Computed values

compound; functional; remark; result
(2H)_O in low-density a-InGaZnO4 (density 5.24 g/cm³); r2SCAN; "a learned potential made the glass; not checked against measurements; the RPA puts such levels lower in energy"; "site-to-site standard deviation of the +2/0 thermodynamic transition level 0.10 eV; std. dev. of ε(+2/0) across sites, each charge state taken after any hop to lower energy 0.26 eV"
N on O's site in amorphous In-Ga-Zn oxide (In:Ga:Zn = 5:1:3); r2SCAN; "a learned potential made the glass; not checked against measurements, and a related check on crystals missed"; "site-to-site standard deviation of the +1/-1 thermodynamic transition level 0.25 eV; width (standard deviation) of the distribution over sites of VBM-referenced (+1/-1) transition levels 0.23 eV"
O-site Cl dopant in amorphous InGaZnO (In/Ga/Zn = 2/2/1); r2SCAN; "a learned potential made the glass; not checked against measurements; some of its traps are shallow in r2SCAN, and may ionise in a larger cell"; site-to-site standard deviation of the +1/-1 thermodynamic transition level 0.24 eV
an O vacancy holding one H in amorphous In-Ga-Zn oxide (In:Ga:Zn = 2:3:1); HSE06; "a learned potential made the glass; not checked against measurements; the RPA puts such levels lower in energy; some of its traps are shallow in r2SCAN, and may ionise in a larger cell"; "site-to-site standard deviation of the +1/-1 thermodynamic transition level 0.28 eV; std. dev. of ε(+1/-1) across sites, each charge state taken after any hop to lower energy 0.25 eV"
a-In-Zn-O (In:Zn = 1:5) containing an O_i defect; HSE06; "a learned potential made the glass; not checked against measurements, and a related check on crystals missed"; "site-to-site standard deviation of the 0/-2 thermodynamic transition level 0.23 eV; width (standard deviation) of the distribution over sites of VBM-referenced (0/-2) transition levels 0.18 eV"
oxygen vacancy in amorphous gallium–zinc oxide (Ga:Zn atomic ratio 1:5); HSE06; "a learned potential made the glass; not checked against measurements; the RPA puts such levels lower in energy"; "site-to-site standard deviation of the +2/0 thermodynamic transition level 0.33 eV; std. dev. of ε(+2/0) across sites, each charge state taken after any hop to lower energy 0.28 eV; site-to-site standard deviation of the ε(+2/0) charge-transition level, both charge states at the same site 0.31 eV"
N on O's site in amorphous In-Zn oxide (In:Zn = 1:1); DD-PBE0; "a learned potential made the glass; not checked against measurements, and a related check on crystals missed"; "site-to-site standard deviation of the +1/-1 thermodynamic transition level 0.24 eV; width (standard deviation) of the distribution over sites of VBM-referenced (+1/-1) transition levels 0.29 eV"
substitutional N on the O site in amorphous In-Ga-O (In:Ga = 3:1); HSE06; "a learned potential made the glass; not checked against measurements, and a related check on crystals missed; a single hole may be bound too weakly"; "site-to-site standard deviation of the +1/0 thermodynamic transition level 0.31 eV; site-to-site standard deviation of the 0/-1 thermodynamic transition level 0.40 eV; width (standard deviation) of the distribution over sites of VBM-referenced (+1/0) transition levels 0.32 eV; width (standard deviation) of the distribution over sites of VBM-referenced (0/-1) transition levels 0.41 eV"